DFT results

When a neutral Ca atom on Ga's site in clean GaN(000$\bar{1}$)-(2×2) with Ga adatoms (surface supercell of 1.05 nm²) is calculated with RPBE//r²SCAN+rVV10 (remark: r2SCAN+rVV10 missed its lab check; the polar slab has an unscreened field), the segregation energy from layer 6 to the adatom position, negative if favored is -4.13 eV, the E$_{seg}$(6→2), negative = favourable is -2.47 eV and the energy of the atom in the fourth layer relative to the sixth layer is -0.20 eV.
When a neutral B atom on Al's site in clean AlN(000$\bar{1}$)-(2×2) with Al adatoms (surface supercell of 1.00 nm²) is calculated with r²SCAN+rVV10 (remark: this method missed its lab check), the segregation energy from layer 6 to the adatom position, negative if favored is -1.63 eV, the E$_{seg}$(6→2), negative = favourable is -0.94 eV and the energy of the atom in the fourth layer relative to the sixth layer is -0.12 eV.